First-principles data

According to mBEEF, a Lu(Sc) center in ScNi2Cu4 (space group I4/mmm) (on 1 of 4 sublattice sites) has a density of states within about 0.4 eV of the Fermi level of 0.614 states/eV per atom.
According to HSE03, TaCo3 (0001) (space group P63/mmc) (10.3-Å-thick slab) has a density of states within about 0.2 eV of the Fermi level of 0.250 states/eV per atom, a spin polarisation near the Fermi level of 33.07 % and a largest spin moment on one atom of 1.746 μB.